{"formula": "AuTaBr6", "sg": "R-3", "xc": "GLLB-SC", "calculated E_g [eV]": 1.7}
{"formula": "NaNCO", "sg": "R3m, rhombohedral", "xc": "GGA-PBEsol", "wavenumber of the lowest-lying optical phonon at the Brillouin zone centre (negative if imaginary) [cm-1]": 116.8, "average electronic part of the relative permittivity": 2.202, "isotropically averaged refractive index n(λ → ∞)": 1.484, "linear birefringence (e-ray index minus o-ray index)": 0.262, "experiment": "refractive index = 1.389 (F5_1 type, at 589 nm, in the basal plane)"}
{"formula": "MgCd3Se3Te", "sg": "P3m1, trigonal", "xc": "HLE16", "electron band mass [m₀]": 0.20}
{"formula": "CH6F6N3As", "sg": "R-3m", "case": "on the lattice of CH6F6N3P", "xc": "HISS", "calculated E_g (direct) [eV]": 6.208}